DFT results

At the hybrid DFT (HSE06) level, Cs3NaOs2O9 (P63/mmc) shows a maximum absolute site-projected moment within Os spheres of 0.36 μ_B and a maximum absolute site-projected moment within O spheres of 0.13 μ_B.